DFT results

When AlIn2Ga2Sb5 in P1 is calculated with PBEsol, the ΔE_mix vs. C2 In3Ga2Sb5 and C2 Al3Ga2Sb5 is 0.922 meV atom⁻¹.